Ti$_{8}$CN$_{3}$ [No. 21] by MACE-MPA-0 (machine-learned potential) -> energy of mixing from Ti2N and Ti2C in the I41/amd structure 4.326 meV/atom
Ti$_{4}$CN [No. 22] by AM05 (remark: doubtful: it includes the strain energy of another functional's geometry) -> energy of mixing from Ti2N and Ti2C in the I41/amd structure -8.178 meV/atom